crystal, symmetry, method, remark, relative energy vs. the I4̄m2 polymorph [meV atom⁻¹]
zinc blende Si₀.₅Ge₀.₅, -, PBEsol, -, -209.5
SnSi₂, "Fm3̄m, cubic", LDA, doubtful: it includes the strain energy of another functional's geometry, 564.0